## melt-quenched amorphous InGaZnO4 (quench rate 270 K/ps), O atom (bonded to 1 In and 2 Ga; to 1 In, 2 Ga and 1 Zn without the defect; 3.80 Å from the defect) at an O vacancy (charge +2; the missing O was bonded to 2 In and 2 Zn; nearest metals Zn at 1.6 Å, Zn at 1.9 Å, In at 2.5 Å, In at 2.6 Å and Ga at 3.0 Å)
DFT (r2SCAN) results
remark: such values missed their lab check; a learned potential made the glass; includes a lasting rearrangement of the glass
¹⁷O quadrupole coupling constant (C_Q): 4.07 MHz
electric-field-gradient (EFG) asymmetry η: 0.28

## amorphous In-Ga-Zn oxide (In:Ga:Zn = 3:2:1), O atom (bonded to 2 In and 2 Ga at 1.86 to 2.51 Å), defect-free, quenched sample 1
r²SCAN with semicore states results
remark: such values missed their lab check; a learned potential made the glass
¹⁷O quadrupole coupling constant (C_Q): 3.61 MHz

## amorphous ternary oxide containing indium and gallium in a mole ratio of 1 to 5, O atom (bonded to 3 Ga at 1.81 to 1.95 Å), defect-free, quenched sample 2
HSE06 on r²SCAN geometries results
remark: such values missed their lab check; a learned potential made the glass
¹⁷O quadrupole coupling constant (C_Q): 6.41 MHz

## a-InGaZnO (In:Ga:Zn = 3:1:2), O atom (bonded to 4 In; 3.48 Å from the defect) at interstitial H (charge +1; as a hydroxyl; nearest metals Zn at 2.3 Å, Zn at 2.4 Å, In at 2.6 Å, In at 2.6 Å and In at 2.8 Å)
LAK on r²SCAN geometries results
remark: such values missed their lab check; a learned potential made the glass
¹⁷O quadrupole coupling constant (C_Q): 2.26 MHz

## amorphous ternary oxide containing indium and zinc in a mole ratio of 5 to 1, O atom (bonded to 4 In; 3.08 Å from the defect) at interstitial H (charge -1; as H on metal; nearest metals In at 1.9 Å, In at 1.9 Å, Zn at 2.8 Å, Zn at 2.9 Å and In at 3.1 Å)
DFT (r2SCAN) results
remark: such values missed their lab check; a learned potential made the glass; usually not the lowest form at this charge; includes a lasting rearrangement of the glass
¹⁷O quadrupole coupling constant (C_Q): 2.90 MHz
electric-field-gradient (EFG) asymmetry η: 0.31

## a-InGaZnO (In:Ga:Zn = 4:2:3), O atom (bonded to 1 In, 1 Ga and 1 Zn; 3.37 Å from the defect) at interstitial H (charge -1; as a hydroxyl; nearest metals Zn at 2.7 Å, Ga at 2.7 Å, Zn at 2.7 Å, In at 2.8 Å and In at 3.0 Å)
HSE06 on r²SCAN geometries results
remark: such values missed their lab check; a learned potential made the glass; metals trap two of the electrons, and in HSE06 such forms are almost never as stable as charge +1; includes a lasting rearrangement of the glass
¹⁷O quadrupole coupling constant (C_Q): 5.50 MHz

## amorphous In-Ga-Zn oxide (In:Ga:Zn = 4:1:1), O atom (bonded to 3 In and 1 Ga; 3.88 Å from the defect) at interstitial H (charge -1; as a hydroxyl; nearest metals Ga at 2.5 Å, In at 2.6 Å, In at 2.7 Å, Ga at 2.8 Å and In at 3.1 Å)
LAK on r²SCAN geometries results
remark: such values missed their lab check; a learned potential made the glass; metals trap two of the electrons, and in HSE06 such forms are almost never as stable as charge +1; includes a lasting rearrangement of the glass
¹⁷O quadrupole coupling constant (C_Q): 2.17 MHz

## amorphous In-Ga-Zn oxide (In:Ga:Zn = 1:1:4), O atom (bonded to 2 In and 1 Zn at 1.90 to 2.12 Å), defect-free, quenched sample 2
DFT (r2SCAN) results
remark: such values missed their lab check; a learned potential made the glass
¹⁷O quadrupole coupling constant (C_Q): 4.39 MHz
electric-field-gradient (EFG) asymmetry η: 0.48

## a-InGaZnO (In:Ga:Zn = 5:1:3), O atom (bonded to 1 Ga and 3 Zn; 3.72 Å from the defect) at interstitial H (charge +1; as a hydroxyl; nearest metals Ga at 2.4 Å, Zn at 2.5 Å, Zn at 2.6 Å, Zn at 3.1 Å and Ga at 3.2 Å)
HSE06 on r²SCAN geometries results
remark: such values missed their lab check; a learned potential made the glass; includes a lasting rearrangement of the glass
¹⁷O quadrupole coupling constant (C_Q): 1.51 MHz

## amorphous ternary oxide containing indium and zinc in a mole ratio of 1 to 1, O atom (bonded to 3 In and 1 Zn at 1.98 to 2.33 Å), defect-free, quenched sample 3
LAK on r²SCAN geometries results
remark: such values missed their lab check; a learned potential made the glass
¹⁷O quadrupole coupling constant (C_Q): 2.90 MHz

## a-InGaZnO (In:Ga:Zn = 1:3:2), O atom (bonded to 2 In, 1 Ga and 1 Zn; 3.29 Å from the defect) at an O vacancy holding one H (charge -1; as H on metal; the missing O was bonded to 2 In, 1 Ga and 1 Zn; nearest metals Ga at 1.8 Å, In at 1.9 Å, Zn at 2.6 Å, In at 3.0 Å and Ga at 3.6 Å)
HSE06 on r²SCAN geometries results
remark: such values missed their lab check; a learned potential made the glass; it may ionize in a larger cell; metals trap two of the electrons, and in HSE06 such forms are almost never as stable as charge +1
¹⁷O quadrupole coupling constant (C_Q): -3.25 MHz

## In2O3 in the amorphous phase, O atom (bonded to 3 In; 2.59 Å from the defect) at an O vacancy holding one H (charge +1; as H on metal; the missing O was bonded to 4 In; nearest metals In at 2.0 Å, In at 2.1 Å, In at 2.4 Å, In at 2.4 Å and In at 3.7 Å)
DFT (r2SCAN) results
remark: such values missed their lab check; a learned potential made the glass
¹⁷O quadrupole coupling constant (C_Q): 5.72 MHz
electric-field-gradient (EFG) asymmetry η: 0.38

## a-InGaZnO (In:Ga:Zn = 10:1:1), O atom (bonded to 3 In and 1 Zn; 3.86 Å from the defect) at interstitial H (charge +1; as a hydroxyl; nearest metals In at 2.6 Å, In at 2.7 Å, In at 2.7 Å, Ga at 2.9 Å and In at 3.0 Å)
DFT (r2SCAN) results
remark: such values missed their lab check; a learned potential made the glass
¹⁷O quadrupole coupling constant (C_Q): -1.96 MHz
electric-field-gradient (EFG) asymmetry η: 0.72

## amorphous In-Ga-Zn oxide (In:Ga:Zn = 2:1:1), O atom (bonded to 2 In and 1 Ga; 3.87 Å from the defect) at interstitial H (charge +1; as a hydroxyl; nearest metals Zn at 2.6 Å, In at 2.6 Å, In at 2.6 Å, Zn at 3.0 Å and Ga at 3.0 Å)
LAK on r²SCAN geometries results
remark: such values missed their lab check; a learned potential made the glass
¹⁷O quadrupole coupling constant (C_Q): 4.58 MHz

## Ga2O3 in the amorphous phase, O atom (bonded to 3 Ga; 1.61 Å from the defect) at an O vacancy holding two H (charge +2; as one H on metal and a hydroxyl; the missing O was bonded to 3 Ga; nearest metals Ga at 1.8 Å, Ga at 1.9 Å, Ga at 2.2 Å, Ga at 2.8 Å and Ga at 2.9 Å)
DFT (r2SCAN) results
remark: such values missed their lab check; a learned potential made the glass
¹⁷O quadrupole coupling constant (C_Q): -4.39 MHz
electric-field-gradient (EFG) asymmetry η: 0.75

## a-InGaZnO (In:Ga:Zn = 2:2:1), O atom (bonded to 2 In, 1 Ga and 1 Zn at 1.94 to 2.24 Å) (the 2nd highest in coupling of 3 such), defect-free, quenched sample 1
DFT (r2SCAN) results
remark: such values missed their lab check; a learned potential made the glass
¹⁷O quadrupole coupling constant (C_Q): 1.83 MHz
electric-field-gradient (EFG) asymmetry η: 0.60